DFT results

## tetragonal CaTiO3 (I4/mcm), -1.5% uniaxial strain along [001]
SCAN0 results
calculated Eg^dir: 4.931 eV
experiment: unstrained CaTiO3 (orthorhombic perovskite, Pnma): smallest direct gap 3.5 eV (Gamma-Gamma, approximate)